First-principles data

r2SCAN+U run on Ag2NiScF7 (Imm2, #44) finished: percent change of axes for 1 percent of volume (a) = 0.19, percent change of axes for 1 percent of volume (b) = 0.27, percent change of axes for 1 percent of volume (c) = 0.54
r2SCAN meta-GGA run on Au3SnP7 (P21/m) finished: percent change of axes for 1 percent of volume (a) = 0.32, percent change of axes for 1 percent of volume (b) = 0.39, percent change of axes for 1 percent of volume (c) = 0.30
r2SCAN meta-GGA run on CaAl2O4 (P21/c, #14) finished: percent change of axes for 1 percent of volume (a) = 0.53, percent change of axes for 1 percent of volume (b) = 0.31, percent change of axes for 1 percent of volume (c) = 0.16
r2SCAN meta-GGA run on Ta (P-421m) (remark: In frozen waves, with the same functional and other k-points, the mode nearest to the one at 4i cm⁻¹ lies at 11, so that frequency is doubtful) finished: percent change of axes for 1 percent of volume (a) = 0.34, percent change of axes for 1 percent of volume (c) = 0.32
r2SCAN meta-GGA run on Ag2ZnSnS4 (I-4, #82) finished: percent change of axes for 1 percent of volume (a) = 0.30, percent change of axes for 1 percent of volume (c) = 0.41
r2SCAN+rVV10 run on AgMnP2S6 (C2, #5) finished: percent change of axes for 1 percent of volume (a) = 0.13, percent change of axes for 1 percent of volume (b) = 0.16, percent change of axes for 1 percent of volume (c) = 0.65
r2SCAN meta-GGA run on ZrCrSi (Pnma, #62) finished: percent change of axes for 1 percent of volume (a) = 0.25, percent change of axes for 1 percent of volume (b) = 0.47, percent change of axes for 1 percent of volume (c) = 0.27
r2SCAN meta-GGA run on BaZnP2O7 (P-1, #2) finished: percent change of axes for 1 percent of volume (a) = 0.14, percent change of axes for 1 percent of volume (b) = 0.66, percent change of axes for 1 percent of volume (c) = 0.23
r2SCAN+rVV10 run on Cd4TeSe2S (I-42m, #121) finished: percent change of axes for 1 percent of volume (a) = 0.33, percent change of axes for 1 percent of volume (c) = 0.33
r2SCAN meta-GGA run on ZrCuSiAs-type LaMnAsO (P4/nmm) finished: percent change of axes for 1 percent of volume (a) = 0.25, percent change of axes for 1 percent of volume (c) = 0.50
r2SCAN meta-GGA run on Sr2Ti2As2OF2 (I4/mmm, #139) finished: percent change of axes for 1 percent of volume (a) = 0.20, percent change of axes for 1 percent of volume (c) = 0.60
r2SCAN meta-GGA run on CaAu2O4 (I41/a) finished: percent change of axes for 1 percent of volume (a) = 0.39, percent change of axes for 1 percent of volume (c) = 0.21
r2SCAN meta-GGA run on trirutile MgSb2O6 finished: percent change of axes for 1 percent of volume (a) = 0.39, percent change of axes for 1 percent of volume (c) = 0.23
r2SCAN meta-GGA run on Ag4SiO4 (P42/n) finished: percent change of axes for 1 percent of volume (a) = 0.02, percent change of axes for 1 percent of volume (c) = 0.96
r2SCAN meta-GGA run on β-HfMo2O8 (C2/c, #15) finished: percent change of axes for 1 percent of volume (a) = -0.03, percent change of axes for 1 percent of volume (b) = 0.73, percent change of axes for 1 percent of volume (c) = 0.33
r2SCAN+U run on Sr5Mn5O13 (P4/m, #83) finished: percent change of axes for 1 percent of volume (a) = 0.38, percent change of axes for 1 percent of volume (c) = 0.24
r2SCAN meta-GGA run on BaSc2(SeO3)4 (P-1, #2) finished: percent change of axes for 1 percent of volume (a) = 0.11, percent change of axes for 1 percent of volume (b) = 0.62, percent change of axes for 1 percent of volume (c) = 0.21
r2SCAN meta-GGA run on SrGa4O7 (C2/c) finished: percent change of axes for 1 percent of volume (a) = 0.36, percent change of axes for 1 percent of volume (b) = 0.36, percent change of axes for 1 percent of volume (c) = 0.30
r2SCAN meta-GGA run on AuNb(PO4)2 (C2/m, #12) finished: percent change of axes for 1 percent of volume (a) = 0.20, percent change of axes for 1 percent of volume (b) = 0.04, percent change of axes for 1 percent of volume (c) = 0.90
r2SCAN meta-GGA run on In4Sn3O12 (P1, #1) finished: percent change of axes for 1 percent of volume (a) = 0.24, percent change of axes for 1 percent of volume (b) = 0.36, percent change of axes for 1 percent of volume (c) = 0.41
r2SCAN meta-GGA run on In6IrO12 (R-3, #148) finished: percent change of axes for 1 percent of volume (a) = 0.34, percent change of axes for 1 percent of volume (c) = 0.32
r2SCAN+U run on Ba2CrNbO6 (P63/mmc) finished: percent change of axes for 1 percent of volume (a) = 0.34, percent change of axes for 1 percent of volume (c) = 0.31
r2SCAN meta-GGA run on CuAl2-type Ta2Ni (I4/mcm) finished: percent change of axes for 1 percent of volume (a) = 0.33, percent change of axes for 1 percent of volume (c) = 0.33
r2SCAN meta-GGA run on Pt5AgSi (P4/mmm, #123) finished: percent change of axes for 1 percent of volume (a) = 0.30, percent change of axes for 1 percent of volume (c) = 0.40
r2SCAN+rVV10 run on BiSbTe3 (P21/m, #11) finished: percent change of axes for 1 percent of volume (a) = 0.44, percent change of axes for 1 percent of volume (b) = 0.22, percent change of axes for 1 percent of volume (c) = 0.38
r2SCAN meta-GGA run on ThOs2Si2 (I4/mmm, #139) finished: percent change of axes for 1 percent of volume (a) = 0.29, percent change of axes for 1 percent of volume (c) = 0.42
r2SCAN meta-GGA run on β-NaAlO2 finished: percent change of axes for 1 percent of volume (a) = 0.42, percent change of axes for 1 percent of volume (b) = 0.15, percent change of axes for 1 percent of volume (c) = 0.43
r2SCAN meta-GGA run on MgZnSeS (R3m, #160) finished: percent change of axes for 1 percent of volume (a) = 0.33, percent change of axes for 1 percent of volume (c) = 0.34
r2SCAN meta-GGA run on Sr3Al2Si2 (Immm, #71) finished: percent change of axes for 1 percent of volume (a) = 0.26, percent change of axes for 1 percent of volume (b) = 0.42, percent change of axes for 1 percent of volume (c) = 0.32
r2SCAN+rVV10 run on ordered W0.25Mo0.75Se2 (P-6m2, #187) finished: percent change of axes for 1 percent of volume (a) = 0.13, percent change of axes for 1 percent of volume (c) = 0.74
r2SCAN meta-GGA run on famatinite-type Cu3AsSe4 finished: percent change of axes for 1 percent of volume (a) = 0.33, percent change of axes for 1 percent of volume (c) = 0.34
r2SCAN meta-GGA run on CaCuIn2 (Cmcm, #63) finished: percent change of axes for 1 percent of volume (a) = 0.22, percent change of axes for 1 percent of volume (b) = 0.45, percent change of axes for 1 percent of volume (c) = 0.33